Simulation summary

At the vdW-DF-cx level, CaCo2CO (Fmmm) (at 8 GPa) shows an electronic DOS in a window of about ±0.2 eV centered on the Fermi energy of 0.487 states/eV per atom.